Formula & Space group & Case & Theory & Electron affinity [eV] \\
\hline
Cd2OS(010) surface & No. 8 & 7.7 Å thick film & LDA & 4.93 \\
BaAlSnH & - & (11-20) film, about 11 Å thick (on the ordered crystal's own axes), with I for the outermost H & HISS & 3.71 \\
Ga4NPAs2(100) surface & No. 121 & 10.6 Å thick film & r2SCAN & 4.30 \\
intermetallic LiScAuAl(110) surface & No. 216 & 4.5 Å thick film & r2SCAN & 3.44 \\
Ge3SiC & Cm & (010) surface, 5.5 Å film & r2SCAN & 4.30 \\
ordered KHgAs0.5Sb0.5(11-20) surface & No. 156 & 7.0 Å thick film & r2SCAN+D4 & 3.57 \\
ordered CuIn0.5Al0.5Te2(100) surface & No. 82 & 9.1 Å thick film & PBEsol+D3(BJ) & 3.71 \\
ordered Cd0.5Zn0.5Se0.75Te0.25(11-20) surface & No. 160 & 6.3 Å thick film & PBEsol & 3.96 \\